Computed values

## Ag2CdSnSe2Te2 (Fmm2)
r²SCAN+rVV10 results
mean atomic volume: 30.3 Å^3/atom

## Mg₂AgAlSe₄ (I4̄2m), ε_biax = +1.6% in the (001) plane
TPSS results
strain energy Es: 1.754 meV atom⁻¹
average in-plane stress (tensile positive): 0.674 GPa

## Ga7P2Bi2Sb3 (R3m)
PBEsol results
lowest ω_opt(Γ) (< 0 if imaginary): 23.07 1/cm

## MgSn (Pm3̄m)
vdW-DF3-opt2 results
mean atomic volume: 24.0 Å^3/atom

## NaAu₃HfTe₄ (P4̄3m)
PBEsol results
hole conductivity effective mass (directional harmonic mean): 0.298 m0

## HfV₃Al₂C₂ (P3m1)
PBEsol results
mean density of states in a window of roughly ±0.2 eV centred on EF: 0.505 states/eV per atom
shear modulus (VRH average): 126.6 GPa
Young's modulus (Voigt–Reuss–Hill average): 303.8 GPa
c11: 332.3 GPa
c12: 76.06 GPa
c13: 99.41 GPa

## HfRu₂As₂ (I4/mmm), lattice fixed to that of HfRu₂P₂
HSE06 results
lowest ω_opt(Γ) (< 0 if imaginary): 96.07 1/cm

## KBrCl2 (R-3m), +3% shear strain between [1-100] and [0001]
r2SCAN results
average nearest-neighbor distance ⟨dNN⟩: 2.599 Å
smallest first-neighbour distance of chlorine: 2.411 Å
largest Cl–ligand distance in the first coordination shell: 2.411 Å

## KZn₂BSe₃Cl₂ (R32)
LDA results
remark: without LO-TO splitting
highest-frequency Γ mode without LO–TO splitting: 763 1/cm

## NaLi2AuI4 (I-42m)
LDA results
me*: 0.30 m0

## MoCo (P4/mmm), ε_biax = +2% in the (001) plane
r2SCAN results
remark: without LO-TO splitting
highest-frequency Γ mode without LO–TO splitting: 230 1/cm

## TiVNb2N2 (Imm2)
PET-OMAD-S (machine-learned potential) results
remark: without LO-TO splitting
highest-frequency Γ mode without LO–TO splitting: 685 1/cm

## La2Zn2PSbO2 (P4mm), +3% uniaxial strain along [100], other dimensions held
GAM results
remark: without LO-TO splitting
highest-frequency Γ mode without LO–TO splitting: 374 1/cm

## 2H-SiC (P63mc), +1.6% uniaxial strain along [1-100], other dimensions held
B1WC results
calculated lowest direct bandgap: 4.911 eV
measured: unstrained SiC (3C, F-43m): smallest direct gap 6.0 eV (298 K)

## Nb₃V₂Cr (Cmmm), ε_biax = +1.2% in the (001) plane
PET-MAD-S 1.6 (machine-learned potential) results
mean atomic volume: 15.7 Å^3/atom

## B2 RuAl (Pm-3m), +1.5% biaxial strain in the (110) plane, other dimensions held
HSE06 results
lowest ω_opt(Γ) (< 0 if imaginary): 287.2 1/cm

## Ga₃AlAsSb₃ (Cm)
r2SCAN results
average distance from the As site to its 4 nearest neighbors: 2.509 Å

## Li₄SrSb₂ (R3̄m)
PET-OMat-S (machine-learned potential) results
mean atomic volume: 23.4 Å^3/atom

## Ag₂CdGeSe₂Te₂ (Fmm2)
HSE06 results
calculated lowest direct bandgap: 0.444 eV

## CuSnF₆ (P1̄), uniaxial strain ε = -3% along [010]
HSE06 results
calculated E_gap: 4.33 eV

## TaNb₃N₄ (Cm)
MS0 results
remark: doubtful: it includes the strain energy of another functional's geometry
E_form: -1.14 eV/atom

## Zn₄Pt₂GaSi (P6̄m2)
r2SCAN results
ρ(300 K): 11.1 uOhm cm

## Sc3InN4 (I4/mmm), +2% uniaxial strain along [001]
mBJ results
calculated lowest direct bandgap: 1.698 eV

## Ba₂BeN₂ (I4/mmm), uniaxial strain ε = +1.5% along [100]
GW (G0W0 from PBE) results
calculated E_gap: 1.57 eV